Simulation summary

| formula | space group | functional | remark | energy of formation [eV per atom] | observed |
|---|---|---|---|---|---|
| ReTaS3Te | P3m1 | SCAN+rVV10 | - | -0.64 | - |
| Si2O3 | P2_1/c | MACE-MPA-0 (machine-learned potential) | - | -2.18 | - |
| Y3LaBa3O9 | R3 | r²SCAN+D3(BJ) | doubtful: it includes the strain energy of another functional's geometry | -3.47 | - |
| LuPd4In | F-43m | HSE06 | - | -0.77 | - |
| InAcTe2 | P2_1/m | LDA | - | -1.11 | - |
| K4OBrI | I4mm | PBEsol | - | -1.48 | - |
| PtRh | R-3m | optB86b-vdW | doubtful: it includes the strain energy of another functional's geometry | 0.00 | - |
| Al2In | I4/mmm | RPA@r²SCAN | - | 0.12 | - |
| Ba2AgAuO4 | C2/m | SevenNet-l3i5 (machine-learned potential) | - | -1.45 | - |
| AlCoIrNb | F-43m | HSE06 | - | -0.88 | - |
| RuMo4 | I4/m | PBEsol | - | 0.10 | - |
| anatase (TiO2) | - | BEEF-vdW | - | -3.09 | formation enthalpy = -940 kJ/mol (anatase, 298 K) |
| PbBaSe2 | P4/mmm | LDA | - | -1.26 | - |
| Mo2NbW6Ta3 | Immm | rVV10 | doubtful: it includes the strain energy of another functional's geometry | -0.07 | - |
| Li2Rb3I5 | Immm | SevenNet-l3i5+D3(BJ) (machine-learned potential) | - | -1.63 | - |
| InAgCl4 | I-4 | LDA | - | -0.97 | - |
| InZn3Ba | I4mm | HSE06 | - | -0.24 | - |
| TaTl2KSe4 | I-42m | PET-OMAD-S (machine-learned potential) | - | -0.71 | - |
| In2Hg2Sr | I4/mmm | OFR2 | - | -0.41 | - |
| Hf3Ni6Zn2Ga | Immm | LDA | doubtful: it includes the strain energy of another functional's geometry | -0.53 | - |
| TaCuGaAl | Pmmm | LDA | - | -0.25 | - |
| KIF | I4/mmm | PBEsol | - | -1.86 | - |
| CaZnPN | P4/nmm | HSE06 | - | -0.56 | - |
| In4NAs2P | P3m1 | HSE06 | - | -0.06 | - |